Simulation summary

At the RS-DDH+SOC level, Al2BiLaO6 (#44) (+3% [100] uniaxial strain, lateral dimensions fixed) shows a theoretical band gap Eg of 4.77 eV. According to r2SCAN meta-GGA, As2CaO8Pt (#12) (biaxially strained by +2% in the (001) plane) has a strain energy Es of 4.004 meV atom⁻¹ and an average in-plane stress (tensile positive) of 2.464 GPa. At the OFR2 level, IrPtW2 (#25) shows a formation enthalpy of -0.29 eV per atom. According to DFT (PBEsol), PdIn (Pm-3m) has a bulk elastic modulus of 138 GPa. At the HSE06 hybrid DFT level, AuClRb2 (#166) shows a formation enthalpy of -1.12 eV per atom. At the DFT-LDA level, Cd2Pd2Sc (#12) shows an electronic DOS in a window of about ±0.2 eV centered on the Fermi energy of 0.479 states/eV per atom. According to r2SCAN meta-GGA, CGe9 (#160) (+0.8% uniaxial strain parallel to [0001]) has an electronic DOS in a window of about ±0.2 eV centered on the Fermi energy of 0.064 states/eV per atom, a strain energy Es of 0.708 meV atom⁻¹ and a longitudinal stress in uniaxial tension (+) or compression (−) of 1.373 GPa. At the HSE12+SOC level, TaMn2 (I4/mmm) shows an electronic DOS in a window of about ±0.2 eV centered on the Fermi energy of 0.443 states/eV per atom and a mean carrier speed at the Fermi energy of 4.683 10⁵ m/s.